Formula  Symmetry  Case  Functional  Remark  Result  observed
BaTa2O6  P-31m  -  LDA  -  hole effective mass (harmonic mean over directions) 1.086 m_0  -
Zn3HfMg2  P4/mmm  -  PBEsol  -  formation energy from the elements -0.13 eV/atom  -
TaRb2CsSe4  I-42m  -  evGW@r2SCAN  -  calculated E_gap 4.45 eV  -
In2GeS  R-3m  -  HSE06  -  wavenumber of the lowest-lying optical phonon at the Brillouin zone centre (negative if imaginary) 76.76 1/cm  -
1T-VSe2  P-3m1  -  BEEF-vdW  doubtful: it relaxed to a cell whose proportions differ from the given one's by over 8%; without LO-TO splitting  top zone-centre optical mode 320 1/cm  -
AlZnZr2  I4/mmm  -  HSE06  doubtful: it includes the strain energy of another functional's geometry  formation energy from the elements -0.37 eV/atom  -
Au4PtBa  Cmmm  external pressure of 1 GPa  r2SCAN  -  a-axis length 5.780 Å; lattice parameter b 9.834 Å; lattice parameter c 4.500 Å; D_calc 14.55 g/cm³; mean nearest-neighbor separation 2.857 Å; shortest Au–X distance (X in the first shell) 2.739 Å  -
MgLa3O  Pm-3m  -  LAK  doubtful  density of electronic states g(E) within roughly 0.2 eV on either side of the Fermi level 0.698 states/eV per atom  -
Ba2LaZrO6  C2/m  -  r2SCAN+SOC  -  cell volume per atom 16.8 Å3/atom  -
Zr2Hf  P-6m2  -  AM05  -  calculated E_gap 0.00 eV  Zr2Hf (phase not stated): band gap 0 eV (a metal, no gap)
RuIr2  Immm  -  PET-OMAD-S (machine-learned potential)  without LO-TO splitting  top zone-centre optical mode 175 1/cm  -
wolframite-type scandium tantalate  -  uniaxially strained by -3% along [010]  r2SCAN  -  cell volume per atom 11.5 Å3/atom  -